We ran SevenNet-0+D3(BJ) (machine-learned potential) on the As<sub>S</sub> defect (next to 2 Hg and 4 Mg) in ordered Mg<sub>0.75</sub>Hg<sub>0.25</sub>S (Cmmm, no. 65) (substitution level 1/16) and found that its energy of substitution is 1.94 eV.
When the Hf<sub>Nb</sub> defect (site 2 of 2) in PtTiNb<sub>2</sub>S<sub>8</sub> (P3m1, no. 156) (substitution level 1/8) is calculated with r²SCAN (remark: doubtful: it includes the strain energy of another functional's geometry), the energy of substitution is -1.57 eV.
We ran HSE06 on the Bi<sub>Cd</sub> defect (site 2 of 2) in ordered CdGe<sub>0.5</sub>Si<sub>0.5</sub>P<sub>2</sub> (I-4, no. 82) (substitution level 1/10) and found that its energy of substitution is 2.71 eV.
We ran TPSS on the In<sub>Ga</sub> defect (next to 2 As and 2 P) in ordered GaP<sub>0.4</sub>As<sub>0.4</sub>Sb<sub>0.2</sub> (C2, no. 5) (substitution level 1/15) (remark: doubtful: it includes the strain energy of another functional's geometry) and found that its energy of substitution is 0.38 eV.
We ran r²SCAN on the Ni<sub>Cu</sub> defect in ZrRh<sub>2</sub>Cu (Fm-3m, no. 225) (substitution level 1/8) and found that its energy of substitution is 0.38 eV.
We ran PET-OMAD-S (machine-learned potential) on Sn substituting for Al in W6IrAl (Pm-3) (1 in 4) and found that its energy of substitution is 1.60 eV.
We ran r²SCAN+SOC on the Zr<sub>Y</sub> defect in Mg<sub>3</sub>Y<sub>3</sub>RhCuZn (P3, no. 143) (substitution level 1/9) (remark: doubtful: it includes the strain energy of another functional's geometry) and found that its energy of substitution is 0.47 eV.
We ran r²SCAN on the Hf<sub>Zr</sub> defect in β-ZrSi (Cmcm, no. 63) (substitution level 1/12) and found that its energy of substitution is 0.28 eV.
When the Bi<sub>In</sub> defect in inverse perovskite La<sub>3</sub>InO (substitution level 1/8) is calculated with r²SCAN (remark: doubtful), the energy of substitution is -0.37 eV.
We ran PET-OMAD-S (machine-learned potential) on the Ge<sub>Si</sub> defect in Mg<sub>2</sub>Si (Pnma, no. 62) (substitution level 1/16) and found that its energy of substitution is -0.37 eV.
We ran PBEsol on the B<sub>S</sub> defect (next to 1 Ca and 3 Mo) in CaMo<sub>6</sub>S<sub>8</sub> (R-3, no. 148) (substitution level 1/16) and found that its energy of substitution is 4.22 eV.
We ran PET-OMat-S (machine-learned potential) on Sn substituting for Sb in MgCuSb (Pnma) (1 in 16) and found that its energy of substitution is 0.31 eV.
When the As<sub>Sn</sub> defect in La<sub>9</sub>AlSn<sub>2</sub> (P4/mmm, no. 123) (substitution level 1/4) is calculated with PBEsol, the energy of substitution is -0.27 eV.
When the Au<sub>Ni</sub> defect in IrNi (R-3m, no. 166) (substitution level 1/16) is calculated with LDA (remark: doubtful: it includes the strain energy of another functional's geometry), the energy of substitution is 0.87 eV.
We ran PBEsol on Sc substituting for Gd in GdLa3O (Cmmm) (1 in 6) and found that its energy of substitution is 0.06 eV.
We ran HSE06 on the As<sub>P</sub> defect in chalcopyrite MgGeP<sub>2</sub> (substitution level 1/16) (remark: doubtful: it includes the strain energy of another functional's geometry) and found that its energy of substitution is 0.07 eV.